formula; symmetry; case; functional; remark; result
α-quartz silica; P3_221; H interstitial, charge 0, spin 1/2, about C2 symmetry, nucleus: O with 2 Si at 1.61 Å, 2.31 Å from the atom with the most spin, mean of 2 alike; r²SCAN on HSE06 geometries; "this charge is never the stable one; in a test radical the isotropic part was over 25% off the all-electron value"; "isotropic ¹⁷O hyperfine coupling a -34.8 MHz; axial ¹⁷O hyperfine coupling b (A∥ = a + 2b) -4.99 MHz"
hafnium oxide (HfO2); Pca2_1; pair made of an O vacancy and a Hf vacancy, charge -1, spin 1/2, on the O site with 3 Hf at a mean 2.10 Å, about C1 symmetry, nucleus: O with 3 Hf at 2.06 to 2.21 Å and 1 O at 2.22 Å, 2.22 Å from the atom with the most spin; DD-PBE0 on HSE06 geometries; "this charge is never the stable one; the electron may be partly the host's own"; "isotropic ¹⁷O hyperfine coupling a -51.7 MHz; axial ¹⁷O hyperfine coupling b (A∥ = a + 2b) -46.8 MHz; quadrupole coupling eQVzz/h of ¹⁷O -3.98 MHz; net spin on the atom (in its Voronoi cell) 0.283 electrons"